DFT results

At the DD-PBE0 on HSE06 geometries level, a nitrogen substitutional on oxygen in rutile SnO2 in P42/mnm (charge +1, spin 1, about Cs symmetry, nucleus: Sn with 6 O at 2.05 to 2.11 Å, 4.96 Å from the atom with the most spin, mean of 2 alike) (remark: this charge is never the stable one; the isotropic part lacks core polarization) shows an isotropic ¹¹⁹Sn hyperfine coupling a of 14.7 MHz and an axial ¹¹⁹Sn hyperfine coupling b (A∥ = a + 2b) of -0.83 MHz.